DFT results

Compound; Symmetry; Method; Hyperbolic bandwidth [eV]; ⟨ε2^inter⟩ (800–2500 nm)
Pu2Os3Si; R-3m; r2SCAN meta-GGA; 0.00; 58
hexagonal CaRh4Ga6; #187; r2SCAN meta-GGA; 0.00; 53
tetragonal Nb6VCr; #139; r2SCAN meta-GGA; 0.00; 66
hexagonal ordered Sc1.5Al0.5N; #194; r2SCAN meta-GGA; 0.28; 16
rhombohedral CaScAu4Al2; #166; r2SCAN meta-GGA; 0.00; 35
rhombohedral SrMg2ZnIn4; #166; r2SCAN meta-GGA; 0.00; 77
LaY2PdPt2Sn3; Amm2; r2SCAN meta-GGA; 0.00; 27
tetragonal Sc4Mg3Cu; #123; r2SCAN meta-GGA; 0.00; 35
hexagonal Mg3PdPt2In3; #189; r2SCAN meta-GGA; 0.00; 44
rhombohedral Ba2CuAu6Si; #166; r2SCAN meta-GGA; 0.00; 26
orthorhombic Y2Pd2Ga; #71; r2SCAN meta-GGA; 0.00; 32
Mg8InAl2; Imm2; r2SCAN meta-GGA; 0.00; 52